Computed values

Formula  Space group  Functional  Result  expt.
B1 YS  -  r2SCAN+rVV10  theoretical density 4.80 g/cc; energy of cohesion 6.01 eV atom⁻¹; N(E_F) 0.443 per eV per atom  density = 4.95 g/cm³
NdVGe3  P63/mmc, No. 194  r2SCAN  theoretical density 7.14 g/cc; energy relative to competing phases -3 meV atom⁻¹; N(E_F) 0.15 per eV per atom  -
Ho8NiCu8Pb7  Fmm2, No. 42  r2SCAN  theoretical density 10.75 g/cc; energy relative to competing phases 101 meV atom⁻¹; N(E_F) 0.33 per eV per atom  -
Bi5TiNbWO15  C2  r2SCAN  theoretical density 8.55 g/cc; energy relative to competing phases 1 meV atom⁻¹; energy of cohesion 5.23 eV atom⁻¹  -
Th2Ni5Rh5  Pmmm  r2SCAN  theoretical density 11.45 g/cc; energy relative to competing phases 4 meV atom⁻¹; energy of cohesion 5.66 eV atom⁻¹; N(E_F) 0.80 per eV per atom  -
InSeS  P21/c  rev-vdW-DF2  theoretical density 4.80 g/cc; energy relative to competing phases 86 meV atom⁻¹  -
CsDyZnSe3  Cmcm, No. 63  r2SCAN+rVV10  theoretical density 5.61 g/cc; energy relative to competing phases -27 meV atom⁻¹  density = 5.59 g/cm³ (orthorhombic, 153 K, X-ray density)
Ba3Ga3TaSi2O14  P321, No. 150  r2SCAN  theoretical density 5.48 g/cc; energy relative to competing phases -23 meV atom⁻¹; energy of cohesion 6.03 eV atom⁻¹  -
TcAl6  Cmcm  r2SCAN  theoretical density 3.89 g/cc; energy relative to competing phases 15 meV atom⁻¹; energy of cohesion 4.26 eV atom⁻¹; N(E_F) 0.22 per eV per atom  density = 3.83 g/cm³ (X-ray)
Hf4AlC2N  P63/mmc, No. 194  r2SCAN  theoretical density 11.37 g/cc; energy relative to competing phases 25 meV atom⁻¹; energy of cohesion 7.35 eV atom⁻¹; N(E_F) 0.37 per eV per atom  -
K2GeOS2  Cmc21  r2SCAN  theoretical density 2.48 g/cc; energy relative to competing phases 48 meV atom⁻¹; energy of cohesion 3.75 eV atom⁻¹  -
Na2ZnSnS4  I-4, No. 82  r2SCAN  theoretical density 3.03 g/cc; energy relative to competing phases 29 meV atom⁻¹; energy of cohesion 3.32 eV atom⁻¹  -
Ba7Al4Ge9  Fmm2  r2SCAN+rVV10  theoretical density 4.99 g/cc; energy relative to competing phases 9 meV atom⁻¹; energy of cohesion 3.99 eV atom⁻¹; N(E_F) 0.36 per eV per atom  -
KNdTe4  P4/nbm, No. 125  r2SCAN+rVV10  theoretical density 5.54 g/cc; energy relative to competing phases -2 meV atom⁻¹  -
Cu2HgSiTe2S2  C2, No. 5  r2SCAN  theoretical density 6.02 g/cc; energy relative to competing phases 77 meV atom⁻¹; energy of cohesion 3.20 eV atom⁻¹  -
Fe3PtSb8  P2/m, No. 10  r2SCAN  theoretical density 8.52 g/cc; energy relative to competing phases 71 meV atom⁻¹; energy of cohesion 3.40 eV atom⁻¹; N(E_F) 0.22 per eV per atom  -
MoI2  Cmce, No. 64  r2SCAN+rVV10  theoretical density 5.52 g/cc; energy relative to competing phases -92 meV atom⁻¹; energy of cohesion 3.41 eV atom⁻¹  density = 5.278 g/cm³ (298 K)
Mg3CuGa3  Imm2  r2SCAN  theoretical density 4.62 g/cc; energy relative to competing phases 42 meV atom⁻¹; energy of cohesion 2.66 eV atom⁻¹; N(E_F) 0.25 per eV per atom  -
Ba3Ti3O8  Cmcm, No. 63  r2SCAN  theoretical density 5.64 g/cc; energy relative to competing phases 15 meV atom⁻¹; energy of cohesion 6.31 eV atom⁻¹; N(E_F) 0.23 per eV per atom  -
CaMg2P2  P-3m1, No. 164  r2SCAN  theoretical density 2.32 g/cc; energy relative to competing phases -109 meV atom⁻¹; energy of cohesion 3.60 eV atom⁻¹  -
ScZr3C2ON  Pm, No. 6  r2SCAN  theoretical density 6.22 g/cc; energy relative to competing phases 76 meV atom⁻¹; energy of cohesion 7.29 eV atom⁻¹; N(E_F) 0.26 per eV per atom  -
AgTh4Se3  I4/mmm, No. 139  r2SCAN+rVV10  theoretical density 9.87 g/cc; energy relative to competing phases 18 meV atom⁻¹; energy of cohesion 5.91 eV atom⁻¹; N(E_F) 0.57 per eV per atom  -
BaNiSn3  I4mm, No. 107  r2SCAN  theoretical density 7.16 g/cc; energy relative to competing phases 10 meV atom⁻¹; energy of cohesion 3.75 eV atom⁻¹; N(E_F) 0.38 per eV per atom  -
CaCu2Ge2  I4/mmm, No. 139  r2SCAN  theoretical density 6.02 g/cc; energy of cohesion 3.94 eV atom⁻¹; N(E_F) 0.296 per eV per atom  -